Computed values

Task: estimate the HSE06 result for Mn on the Hf site in HfO4Zr (Pc) (polar orthorhombic phase, Hf and Zr in alternate (001) planes, charge -2, spin 5/2, about C1 symmetry, nucleus: O with 2 Zr at 1.97 to 2.07 Å and 1 Mn at 2.21 Å, 2.21 Å from the atom with the most spin, mean of 2 alike).
Answer: isotropic ¹⁷O hyperfine coupling a -6.85 MHz, axial ¹⁷O hyperfine coupling b (A∥ = a + 2b) -1.09 MHz, net spin on the atom (in its Voronoi cell) 0.041 electrons, net s spin on the atom (in its PAW sphere) 0.004 electrons and net p spin on the atom (in its PAW sphere) 0.017 electrons

Task: estimate the ωB97M-V//r2SCAN+rVV10 result for MeOH adsorbed on 4H-SiC(000-1), with one H on each top C atom (coverage 1.02 per nm², intact) (remark: not checked against measurements).
Answer: adsorption energy (negative if bound) -0.26 eV

Q: What does DD-PBE0 on HSE06 geometries give for Rh on the Si site in β-N4Si3 (charge -2, spin 3/2, about Cs symmetry, nucleus: Rh with 4 N at 2.00 to 2.07 Å, part of the defect and with the most spin) (remark: transition-metal guests' couplings missed their lab check; the orbital term is left out, and may be large)?
A: The isotropic ¹⁰³Rh hyperfine coupling a is 40.7 MHz and the axial ¹⁰³Rh hyperfine coupling b (A∥ = a + 2b) is -4.32 MHz.

Task: estimate the transition-state theory on rev-vdW-DF2//r2SCAN+rVV10 result for the reaction O-Zr(C5H5)(NMe2)2* + H2O → O-Zr(C5H5)(NMe2)(OH)* + HNMe2 (co-reactant's ligand exchange; following O-H* + ZrCp(NMe2)3 → O-Zr(C5H5)(NMe2)2* + HNMe2; the grafted Zr is bonded to two O and one OH of the surface) on hydroxylated m-HfO2(001) (7.6 bridging OH nm⁻²) (1.06 nm² cell) (remark: r2SCAN+rVV10 missed its lab check on barriers; a higher saddle may lie on the way; the barrier may be largely the molecule's release from another site).
Answer: log10 of the rate constant of crossing the barrier in s⁻¹ (from the adsorbed state, 300 °C) 5.6 and log10 of the rate constant of crossing the barrier in s⁻¹ (from the adsorbed state, 400 °C) 6.7

Q: What does harmonic transition-state theory on optB88-vdW//rev-vdW-DF2 give for the reaction H2O* → OH* + H* on Mo(321) precovered with 7.2 Cl per nm² (1.11 nm² cell) (remark: the same calculation in rev-vdW-DF2 missed its lab check on clean surfaces' barriers; any barrier to entering the layer is left out)?
A: The log10 of the reaction probability per collision from the gas (300 °C, if the layer doesn't block it) is -0.1.

Task: estimate the rev-vdW-DF2 result for the band of the N-C stretch of CH2 bonded to C and N (mixed with the C-C stretch of CH3 bonded to C; the lower in wavenumber of 2 such; 2 modes per cell) at the reacting site after the step Hf(NEtMe)4 → Hf(NEtMe)3* + NEtMe* on unpassivated Si(100) reconstructed into asymmetric dimers with p(2×2) periodicity (1.2 nm² cell) (remark: the product may have lower forms).
Answer: harmonic wavenumber (intensity-weighted mean) 834 cm-1

Task: estimate the ωB97M-V/SMD//B3LYP-D4 with 12 explicit outer waters plus a DLPNO-CCSD(T) correction found without them result for [Au(H2O)2]⁺(aq) + Br⁻(aq) ⇌ [AuBr(H2O)](aq) + H2O (remark: the same calculation in ωB97M-V/SMD missed its lab check; the method's mean absolute error on like measurements is 2.3 log units).
Answer: log10 of the binding constant at 25 °C 12.3

Q: What does LAK on r2SCAN geometries give for an O atom (bonded to 4 In; 2.73 Å from the defect) at an O vacancy (charge +2; the missing O was bonded to 3 In; nearest metals In at 2.2 Å, In at 2.4 Å, In at 2.6 Å, In at 3.0 Å and In at 3.4 Å) in amorphous In2O3 (remark: such values missed their lab check; a learned potential made the glass)?
A: The quadrupole coupling C_Q of ¹⁷O is 1.61 MHz.

Task: estimate the r2SCAN result for an O atom (bonded to 1 In and 3 Zn; 2.92 Å from the defect) at an O vacancy holding one H (charge -1; as H on metal; the missing O was bonded to 1 In and 3 Zn; nearest metals Zn at 2.2 Å, Zn at 2.2 Å, Zn at 2.2 Å, In at 2.3 Å and Zn at 2.7 Å) in non-crystalline In-Zn oxide of metal composition In:Zn = 1:1 (remark: not checked against measurements; a learned potential made the glass; it may ionize in a larger cell; metals trap two of the electrons, and in HSE06 such forms are almost never as stable as charge +1; without the cell's charged background, about 0.2 eV higher per unit of positive charge; with the core hole its sign may differ).
Answer: initial-state O 1s binding-energy shift (relative to its element's mean in the defect-free film) -0.05 eV and initial-state O 1s binding-energy shift (relative to the same atom without the defect) 0.24 eV

Q: What does DD-PBE0 on HSE06 geometries give for In on the Ga site adjacent to Ca on the Ga site in β-Ga2O3 (charge +1, spin 1, on the Ga site with 6 O at a mean 2.00 Å and the Ga site with 6 O at a mean 2.00 Å, about C1 symmetry, nucleus: Ga with 4 O at 1.80 to 1.90 Å, 3.88 Å from the atom with the most spin) (remark: the isotropic part lacks core polarization)?
A: The isotropic ⁶⁹Ga hyperfine coupling a is -38.2 MHz and the axial ⁶⁹Ga hyperfine coupling b (A∥ = a + 2b) is 0.99 MHz.

Q: What does r2SCAN give for an H atom (neighbours Ga at 1.60 Å (which has 3 O), Zn at 1.91 Å (3 O); nearest O at 2.66 and 2.72 Å) at an O vacancy holding one H (charge +1; as H on metal; the missing O was bonded to 2 Ga and 2 Zn; nearest metals Ga at 2.2 Å, Zn at 2.4 Å, Ga at 2.4 Å, Zn at 2.6 Å and Ga at 3.5 Å) in amorphous Ga-Zn oxide (Ga:Zn = 2:1) (remark: such values missed their lab check, which had only other elements; a learned potential made the glass)?
A: The quadrupole coupling C_Q of ²H is 0.069 MHz and the field-gradient asymmetry η is 0.26.

Task: estimate the RPBE//rev-vdW-DF2 result for CH2NH2* dissociating to CHNH2* + H* on Al/Cu-terminated η2-CuAl(001) (b < c < a) (remark: not checked against measurements).
Answer: reaction energy (each species adsorbed separately) 0.92 eV